Cs4 Si3 Te3 (space group Fmm2) by PET-OMAD-S (machine-learned potential) → formation enthalpy -0.37 eV/atom